DFT results

Compound	Space group	Functional	Bulk resistivity at room temperature [micro-ohm cm]
LaIrAs	I4_1md	DFT-r2SCAN	110.0
Y2Mg2Ru	I4/mmm	DFT-r2SCAN	12.0